Formula  Symmetry  Case  Theory  r2SCAN superconducting critical temperature from the anisotropic Eliashberg equations with any spin–orbit coupling (SOC) correction applied [K]
hexagonal C40 titanium disilicide  -  -  anisotropic Eliashberg theory in r2SCAN  0.1
Y3AlSi5  P-62m  spin-orbit: if heavy  anisotropic Eliashberg theory in r2SCAN  4.6